Calculated properties

When neutral antisite phosphorus on the aluminum sublattice (P_Al) (3-fold site) in Al2 B2 P3 Sb1 [No. 160] (32-atom cell, from the pure elements) is calculated with MACE-MPA-0 (machine-learned potential), the ΔEf is 1.64 eV.
When a neutral native thallium interstitial (Tl_i) in Cl1 S1 Tl3 [No. 12] (30-atom cell, from the pure elements) is calculated with r2SCAN+rVV10, the ΔEf is 0.84 eV.
We ran LDA on neutral interstitial copper (Cu_i) in As5 Ga6 Sb1 [No. 157] (36-atom cell, from the pure elements) (remark: doubtful: it includes the strain energy of another functional's geometry) and found that its ΔEf is 1.50 eV.
When neutral interstitial fluorine (F_i) in Mo3 Te8 Ti1 [No. 25] (24-atom cell, from the pure elements) is calculated with vdW-DF3-opt2 (remark: doubtful: it includes the strain energy of another functional's geometry), the ΔEf is -2.07 eV.
We ran GGA-PBEsol on neutral antisite aluminum on the platinum sublattice (Al_Pt) in Al4 Co1 Pt2 [No. 166] (28-atom cell, from the pure elements) and found that its ΔEf is 3.38 eV.
When a neutral molybdenum vacancy (V_Mo) (site 1 of 4) in Mo13 Nb3 [No. 221] (32-atom cell, Mo-rich) is calculated with GGA-PBEsol (remark: doubtful), the ΔEf is 3.95 eV.
We ran r²SCAN on a neutral In-on-Ga antisite (site 2 of 2) in InGa3Al2N6 [C222] (24-atom cell, from the pure elements) and found that its ΔEf is 1.52 eV.
When a neutral iridium vacancy (V_Ir) (site 3 of 3) in Ir5 Ta3 [No. 65] (32-atom cell, Ir-rich) is calculated with HSE06 (remark: doubtful: it includes the strain energy of another functional's geometry), the ΔEf is 3.02 eV.